Calculated properties

Crystal, Symmetry, Method, Result, experiment
Lu7Pt16Cu7BeZn, Imm2, r²SCAN, mass density 16.08 g/cm^3; E_hull (compound itself excluded from the hull) 42 meV atom⁻¹; cohesive energy E_c 5.67 eV/atom; density of states at the Fermi level 0.14 per eV per atom, -
lead metaborate, Ama2, r²SCAN, mass density 6.97 g/cm^3; E_hull (compound itself excluded from the hull) 91 meV atom⁻¹; cohesive energy E_c 5.97 eV/atom, "PbB2O4 (phase not stated): density 5.598 g/cm³ (293 K, anhydrous)"
PtCu, Fd-3m, r²SCAN, mass density 15.69 g/cm^3; E_hull (compound itself excluded from the hull) 20 meV atom⁻¹; cohesive energy E_c 4.94 eV/atom; density of states at the Fermi level 0.55 per eV per atom, "PtCu (hongshiite, R-3m): density 15.75 g/cm³"
V5Si3, I4/mcm, r²SCAN, mass density 5.48 g/cm^3; E_hull (compound itself excluded from the hull) -74 meV atom⁻¹; cohesive energy E_c 5.29 eV/atom; density of states at the Fermi level 0.58 per eV per atom, density 5.36 g/cm³ (tetragonal)
Cu24AsSe9S2, P1, r²SCAN, mass density 6.69 g/cm^3; E_hull (compound itself excluded from the hull) 37 meV atom⁻¹; density of states at the Fermi level 0.15 per eV per atom, -
ScAl2Te4, R-3m, optB88-vdW, mass density 4.61 g/cm^3; E_hull (compound itself excluded from the hull) 72 meV atom⁻¹; density of states at the Fermi level 0.49 per eV per atom, -
KB4CN3, Pmm2, r²SCAN, mass density 1.87 g/cm^3; E_hull (compound itself excluded from the hull) 1 meV atom⁻¹; cohesive energy E_c 6.31 eV/atom, -
MgCuSn2SiAs5, P1, r²SCAN, mass density 4.90 g/cm^3; E_hull (compound itself excluded from the hull) 15 meV atom⁻¹; cohesive energy E_c 3.32 eV/atom, -
Cu5Pb2Sn4, P-3m1, r²SCAN+rVV10, mass density 9.01 g/cm^3; cohesive energy E_c 3.65 eV/atom; density of states at the Fermi level 0.333 per eV per atom, -
ordered Mg0.5Cd0.5O, R-3m, r²SCAN, mass density 6.27 g/cm^3; cohesive energy E_c 4.17 eV/atom, -
Zr10Pb3B14Bi, P3m1, r²SCAN, mass density 7.96 g/cm^3; E_hull (compound itself excluded from the hull) 42 meV atom⁻¹; cohesive energy E_c 6.35 eV/atom; density of states at the Fermi level 0.21 per eV per atom, -
LiTcO4, Cmcm, r²SCAN, mass density 3.58 g/cm^3; E_hull (compound itself excluded from the hull) 6 meV atom⁻¹; cohesive energy E_c 4.99 eV/atom, -
Nb2Sb3S4, P21/m, r²SCAN+D4, mass density 5.42 g/cm^3; E_hull (compound itself excluded from the hull) 43 meV atom⁻¹; density of states at the Fermi level 0.29 per eV per atom, -
YBiO4, P2/c, r²SCAN+rVV10, mass density 7.71 g/cm^3; E_hull (compound itself excluded from the hull) -17 meV atom⁻¹; cohesive energy E_c 5.33 eV/atom, -
CsScTeSe, P63mc, r²SCAN+rVV10, mass density 4.99 g/cm^3; E_hull (compound itself excluded from the hull) 16 meV atom⁻¹; cohesive energy E_c 4.20 eV/atom, -
zirconium sesquioxide, P4_2/nmc, r²SCAN, mass density 6.79 g/cm^3; cohesive energy E_c 7.36 eV/atom; density of states at the Fermi level 0.162 per eV per atom, -
TlNb3O8, Cmm2, r²SCAN, mass density 6.30 g/cm^3; E_hull (compound itself excluded from the hull) 28 meV atom⁻¹; cohesive energy E_c 6.32 eV/atom, -
Ta49As6Se17, Pmm2, r²SCAN+rVV10, mass density 13.38 g/cm^3; E_hull (compound itself excluded from the hull) 44 meV atom⁻¹; cohesive energy E_c 7.04 eV/atom; density of states at the Fermi level 0.43 per eV per atom, -
Zn(OH)F, Pnma, r²SCAN, mass density 4.50 g/cm^3; E_hull (compound itself excluded from the hull) 26 meV atom⁻¹; cohesive energy E_c 3.65 eV/atom, -
TaNi5Pb2, I4/mmm, r²SCAN, mass density 10.91 g/cm^3; cohesive energy E_c 4.72 eV/atom; density of states at the Fermi level 0.428 per eV per atom, -
RuTa2O6, P4_2/mnm, r²SCAN+U, mass density 8.86 g/cm^3; E_hull (compound itself excluded from the hull) 46 meV atom⁻¹, -
K2Nb3S6, P6_3/mcm, r²SCAN, mass density 3.83 g/cm^3; E_hull (compound itself excluded from the hull) -15 meV atom⁻¹; cohesive energy E_c 4.97 eV/atom; density of states at the Fermi level 0.30 per eV per atom, -
SnS2, I-42d, r²SCAN+rVV10, mass density 3.75 g/cm^3; cohesive energy E_c 3.62 eV/atom, "SnS2 (P-3m1): density 4.5 g/cm³ (288 to 298 K), cohesive energy 3.49 eV per atom (heats of formation)"
Zn7CoSe8, F-43m, r²SCAN, mass density 5.27 g/cm^3; E_hull (compound itself excluded from the hull) 5 meV atom⁻¹; cohesive energy E_c 2.98 eV/atom, -